Simulation summary

[PBEsol] NdAlH6 in R-3m: net moment = 0.4 μB per atom
[r2SCAN] Ti2Cu3 in I4/mmm: net moment = 0.3 μB per atom